Simulation summary

## InTeSe (space group P2$_1$/c, monoclinic)
r2SCAN+rVV10 results
density: 5.80 g cm⁻³
ΔE vs. competing phases: 105 meV per atom
crystal binding energy relative to isolated atoms: 3.01 eV/atom

## beta-ZrNCl
r2SCAN+rVV10 results
density: 4.50 g cm⁻³
ΔE vs. competing phases: -194 meV per atom
crystal binding energy relative to isolated atoms: 6.22 eV/atom

## TiGeO4 (space group I41md)
r2SCAN results
density: 5.14 g cm⁻³
ΔE vs. competing phases: 49 meV per atom

## NaCaBe$_2$(BO$_3$)$_2$F (space group Cc, monoclinic)
r2SCAN results
density: 2.76 g cm⁻³
ΔE vs. competing phases: 13 meV per atom
crystal binding energy relative to isolated atoms: 6.10 eV/atom

## ZrGe (space group Pnma, orthorhombic)
r2SCAN results
density: 7.23 g cm⁻³
ΔE vs. competing phases: -27 meV per atom
crystal binding energy relative to isolated atoms: 5.66 eV/atom
electronic DOS g(E$_F$): 0.17 per eV per atom

## Mn$_4$N$_3$ (space group P4/mmm, tetragonal)
r2SCAN results
density: 6.13 g cm⁻³
ΔE vs. competing phases: 17 meV per atom
crystal binding energy relative to isolated atoms: 4.47 eV/atom
electronic DOS g(E$_F$): 0.32 per eV per atom

## OsAl2 (space group I4/mmm)
r2SCAN results
density: 9.79 g cm⁻³
ΔE vs. competing phases: -87 meV per atom
crystal binding energy relative to isolated atoms: 5.73 eV/atom

## Ba$_3$SrMg$_2$Si$_4$O$_{14}$ (space group Cm, monoclinic)
r2SCAN results
density: 4.12 g cm⁻³
ΔE vs. competing phases: 1 meV per atom
crystal binding energy relative to isolated atoms: 6.13 eV/atom

## TiFeCoGe (space group F$\bar{4}$3m, cubic)
r2SCAN results
density: 7.98 g cm⁻³
ΔE vs. competing phases: 82 meV per atom
crystal binding energy relative to isolated atoms: 4.87 eV/atom
electronic DOS g(E$_F$): 0.27 per eV per atom

## Cu2ZnSiTeSe3 (space group P1)
r2SCAN results
density: 5.42 g cm⁻³
ΔE vs. competing phases: 22 meV per atom
crystal binding energy relative to isolated atoms: 3.39 eV/atom

## orthorhombic Ca$_3$AsN
r2SCAN results
density: 3.26 g cm⁻³
ΔE vs. competing phases: -132 meV per atom
crystal binding energy relative to isolated atoms: 4.08 eV/atom

## NiZr$_2$Te$_4$ (space group Cm, monoclinic)
r2SCAN+rVV10 results
density: 6.83 g cm⁻³
ΔE vs. competing phases: 27 meV per atom
crystal binding energy relative to isolated atoms: 4.70 eV/atom
electronic DOS g(E$_F$): 0.14 per eV per atom

## TiFeAs (space group P$\bar{6}$2m, hexagonal)
r2SCAN results
density: 7.11 g cm⁻³
ΔE vs. competing phases: 28 meV per atom
crystal binding energy relative to isolated atoms: 4.75 eV/atom
electronic DOS g(E$_F$): 0.48 per eV per atom

## HfPdGa$_2$ (space group Pnma, orthorhombic)
r2SCAN results
density: 10.78 g cm⁻³
ΔE vs. competing phases: -5 meV per atom
crystal binding energy relative to isolated atoms: 4.70 eV/atom
electronic DOS g(E$_F$): 0.14 per eV per atom

## K$_2$LiSb (space group Cmcm, orthorhombic)
r2SCAN+rVV10 results
density: 2.46 g cm⁻³
ΔE vs. competing phases: 7 meV per atom
crystal binding energy relative to isolated atoms: 2.18 eV/atom

## NbFeSb (space group F$\bar{4}$3m, cubic)
r2SCAN results
density: 8.64 g cm⁻³
ΔE vs. competing phases: -19 meV per atom
crystal binding energy relative to isolated atoms: 4.80 eV/atom